Computed values

* monoclinic zirconia, substitutional Al on the Zr site paired with substitutional Al on the Zr site, charge -1, spin 1/2, about C1 symmetry, nucleus: O with 1 Al at 1.92 Å and 1 Zr at 2.22 Å, with the most spin: HSE06 (remark: this charge is never the stable one) atomic p spin population ρ_p (PAW sphere) 0.633 electrons
* amorphous In-Ga-O with In:Ga = 1:5, Ga atom (bonded to 4 O; 3.78 Å from the defect) at interstitial H (charge -1; as a hydroxyl; nearest metals Ga at 2.4 Å, Ga at 2.5 Å, Ga at 2.5 Å, Ga at 2.7 Å and Ga at 2.8 Å): r2SCAN (remark: not checked against measurements; a learned potential made the glass; metals trap two of the electrons, and in HSE06 such forms are almost never as stable as charge +1; without the cell's charged background, about 0.2 eV higher per unit of positive charge; with the core hole its sign may differ) initial-state chemical shift of the Ga 1s binding energy from its mean in the defect-free film 0.50 eV, initial-state Ga 1s core-level binding energy shift relative to the same atom in the defect-free structure 0.02 eV
* crystalline InGaZnO4 (R3m) containing 4.9×10²⁰ cm⁻³ of substitutional W on 4% of the Ga positions, Ga and Zn on distinct layers, neutral supercell dopants, host r2SCAN lattice constants, 3m site symmetry, SOC neglected: LAK on r2SCAN geometries (remark: not checked against measurements; another form is close in energy, and other methods may prefer it; one dopant per cell can't show mixed charge states) number of free electrons per dopant atom 1
* clean Si(001)-2×1, band of the scissor of GeH2 bonded to two Ge (mixed with the scissor of GeH2 bonded to Ge; one mode per cell) at the reacting site after the step Ge2H6(g) → Ge2H5* + H* (at the two atoms of one dimer (bare Si and bare Ge)), 2.4 nm² cell: PBEsol (remark: not checked against measurements; the product may have lower forms) IR intensity per cell from the dynamic dipole normal to the surface 40 km/mol
* Al,Cl-codoped polar orthorhombic Hf0.5Zr0.5O2 (Pca2₁) with Al on 6.25% of cation sites and Cl on 3.12% of anion sites, unstressed, disorder represented by a single Hf15Zr15Al2O62Cl2 quasirandom cell: HSE06 on r2SCAN+rVV10 geometries (remark: not checked against measurements) theoretical band gap (counting any defect levels) 5.5 eV
* polar o-phase (Pca21) Hf0.5Zr0.5O2 (111) film with 6 layers of metal ions and vacuum on both sides, polar axis c, Hf and Zr in alternate planes, with 1 × (OH⁻ added on the positive face and H⁺ added on the negative face), doped with 2 Y for Hf and 1 O vacancy per 45 Å² cell, dopants in the outermost cation layer at the polarization's negative face: r2SCAN+rVV10 (remark: not checked against measurements; includes a lasting rearrangement of the host) average effective coordination number of Y 5.8, average Y bond length 2.273 angstrom, average Bader charge on the yttrium atoms 2.24 e, shortest Y–Y distance 3.54 angstrom, nearest oxygen vacancy–yttrium distance 1.86 angstrom, avg. bond-vector change (far from dopants) 0.00 angstrom
* surface reaction SiH2Cl2* → SiHCl2* + H* over CoSi(100) (Co/Si termination) at an acac coverage of 2.6 per nm², 1.56 nm² cell, acac: acetylacetonate: harmonic transition-state theory on RPBE//rev-vdW-DF2 (remark: any barrier to entering the layer is left out) log10(s_r) at 300 °C, with s_r the reactive sticking coefficient without blocking by the layer -15.5
* fluorinated (111)-oriented slab of bixbyite In2O3 with 3.4 × 10¹⁴ fluorine atoms per cm², ligand transfer F* + GaCl3 → Cl* + GaFCl2, which hands Cl to a top In atom (originally bonded to 3 O and 3 F), in-plane supercell area: 1.78 nm2: ωB97M-V//r2SCAN+rVV10 (remark: r2SCAN+rVV10 missed its lab check on barriers; a higher saddle may lie on the way; the reagent may bind far more strongly at the surface's O) activation barrier relative to the adsorbed state 1.28 eV
* amorphous In-Ga-Zn-O (In:Ga:Zn = 3:1:1), O atom (neighbours Ga at 1.88 Å (which has 5 O), Ga at 2.00 Å (5 O), In at 2.17 Å (6 O)), sample 5, generated by quenching, no defect introduced, smeared by 1 eV, energy axis anchored to the peak position measured for ZnO: r2SCAN with half a core hole (remark: such values missed their lab check; a learned potential made the glass) O K-edge onset energy (σ = 0.25 Mb) 532.19 eV, E_centroid (O K-edge XAS, 528–548 eV) 538.51 eV, photon energy of the 1st of 3 absorption maxima at the oxygen K edge 534.4 eV, absorption peak position E_peak at the O K edge (peak 2 of 3) 536.3 eV, position of the 3rd of 3 oxygen K-edge X-ray absorption peaks 538.1 eV
* amorphous Al2O3 with an amorphous ZrO2 overlayer, Al atom (bonded to 4 O at 1.74 to 1.81 Å; 2.8 Å from the defect's centre; 1.7 Å into the amorphous Al2O3 from the interface) at an O vacancy (charge 0; 0.9 Å into the amorphous Al2O3 from the interface) in a stack: HSE06 ΔSCF (remark: atoms' shifts narrowly missed their lab check; one small model of the interface; includes a wider rearrangement of the stack; the frozen core made Al's shifts 12% off in test molecules) Al 2p BE shift vs. the same atom without the defect 0.09 eV
* bare C54-TiSi2(001), N atom (bonded to 2 C and Ta; N-C 1.45 Å, N-Ta 1.98 Å) of intact adsorbed Ta(NMe2)5, coverage 0.64 per nm²: r2SCAN ΔSCF on r2SCAN+rVV10 geometries (remark: not checked against measurements; the thin slab distorts; the surface is metastable, as it has a lower form; at best metastable, as a reacted form is lower) initial-state part of the N 1s shift (relative to N bonded to 2 C and Ta in gaseous Ta(NMe2)5, 1.45, 1.45 and 1.98 Å from its heavy neighbours, after adding the adsorbate-free surface's work function) 0.96 eV
* formation of [TiO(C2H4NO2)2(OH)2]²⁻ and 2 H2O from [TiO(C2H4NO2)(OH)3(H2O)]²⁻ and C2H5NO2 in aqueous solution, ligand, in any protonation state: glycinate: PBE0-D3(BJ)/SMD//B3LYP-D4 with no outer waters (remark: not checked against measurements, and ωB97M-V/SMD's mean absolute error on binding constants is 9.3 log units) decadic logarithm of K_eq at 25 °C 8.2